a-Si3N4 with 4.3 NH2/nm² and 4.3 NH/nm², reaction [C6H4N3]* + Hf(NMe2)4 → NMe2* + [C6H4N3]Hf(NMe2)3 (Hf(NMe2)4 = tetrakis(dimethylamido)hafnium) at a full inhibitor layer of benzotriazole (bound by benzotriazole + NH2* → C6H4N3* + NH3; 3.4 per nm²), less one molecule per cell,, 1.16 nm² cell / optB88-vdW//r2SCAN+rVV10 (remark: not checked against measurements; its edge-sharing tetrahedra may be unusually reactive; one patch of a glass that a learned potential made; the slab has a lower form) / reaction energy before product desorption, relative to the separated reactants: -1.86 eV / E(separated products) − E(separated reactants): -0.66 eV
clean Mo(110), inhibitor layer of butylamine (bound by BuNH2 → C4H10N* + ½ H2), 1.54 nm² cell / optB88-vdW//r2SCAN+rVV10 (remark: r2SCAN+rVV10 missed its lab check on layers' densities and losses) / reaction energy per added molecule from 0 to 0.7 per nm²: -1.71 eV / reaction energy per added molecule from 0.7 to 1.3 per nm²: -1.66 eV / reaction energy per added molecule from 1.3 to 2 per nm²: -1.66 eV / reaction energy per added molecule from 2 to 2.6 per nm²: -1.69 eV / reaction energy per added molecule from 2.6 to 3.3 per nm²: -1.65 eV / reaction energy per added molecule from 3.3 to 3.9 per nm²: -1.95 eV
the gas-phase dissociation ScH2(OH) → ScH(OH) + H / B2GP-PLYP-D3(BJ)//ωB97X-D3(BJ) (remark: not checked against measurements) / BDE at 0 K: 3.02 eV
HfO2 with an amorphous structure, reaction Hf-O + H2 → Hf-H + H-O of one molecule with one Hf-O bond, at one 2 Å bond picked as typical, with the attacked Hf bonded to 5 O, and the leaving O to 4 Hf at angles of 102°, 108° and 123° to the bond / PBE0-D3(BJ) on r2SCAN+rVV10 geometries (remark: a learned potential made the glass; the attacked bond doesn't fully break; a higher saddle may lie on the way) / theoretical zone-center band gap of the transition-state supercell: 5.83 eV
indium zinc oxide (amorphous, 1 In per 2 Zn), Zn atom (neighbours O at 2.00, 2.02, 2.03 and 2.07 Å; H at 1.69 Å; nearest metal In at 3.03 Å; 1.69 Å from the defect) at interstitial H (charge 0; as H on metal; nearest metals Zn at 1.7 Å, Zn at 1.8 Å, Zn at 2.9 Å, In at 3.1 Å and Zn at 3.2 Å) / r²SCAN (remark: a learned potential made the glass; the isotropic part lacks core polarization; this form is never the stable one in HSE06) / isotropic ⁶⁷Zn hyperfine coupling constant: -43.0 MHz / principal ⁶⁷Zn HFCC (smallest in magnitude): -30.6 MHz / intermediate-magnitude principal value of the ⁶⁷Zn hyperfine tensor: -35.8 MHz / largest-magnitude ⁶⁷Zn A-tensor principal component: -62.7 MHz
pair of neutral Al and Br atoms in vacuum, lowest electronic state found, classical scattering by the repulsive part of the potential, by centre-of-mass energy / scalar-relativistic ωB97M-V (remark: not checked against measurements) / momentum transfer cross-section σ_mt at a collision energy of 100 eV: 3.51 Å² / momentum transfer cross-section σ_mt at a collision energy of 300 eV: 1.97 Å² / momentum transfer cross-section σ_mt at a collision energy of 1000 eV: 0.977 Å² / momentum transfer cross-section σ_mt at a collision energy of 3000 eV: 0.446 Å²
gaseous Ru(CO)3(PMe3), name: tricarbonyl(trimethylphosphine)ruthenium / ωB97M-V//ωB97X-D3(BJ) / weight of the relaxed anion's excess-electron orbital outside the span of the occupied free-atom shells: 4 % / root-mean-square radius of the excess electron's orbital at the optimized anion geometry: 2.1 Å
hydroxylated monoclinic ZrO2(-111), with 4.5 bridging OH per nm², reaction O-H* + Zr(NEtMe)4 → O-Zr(NEtMe)3* + HNEtMe (first ligand exchange), 1.33 nm² cell / RPBE//r2SCAN+rVV10 (remark: r2SCAN+rVV10 missed its lab check on barriers) / overall activation energy, largest rise from any state to a later one, with desorption included: 1.65 eV